Computed values

| crystal | case | method | remark | core-level K 2p binding-energy shift (relative to interstitial K at charge +1) [eV] | initial-state part of the K 2p shift (relative to interstitial K at charge +1) [eV] | final-state (screening) part of the K 2p shift (relative to interstitial K at charge +1) [eV] |
|---|---|---|---|---|---|---|
| alpha-quartz silicon dioxide | K_i-C_O complex, charge -1, atom: K with 8 O at 2.49 to 3.01 Å and 1 Si at 3.00 Å, part of the defect | r2SCAN ΔSCF | such values missed their lab check, which had only other elements | -1.31 | -1.45 | 0.14 |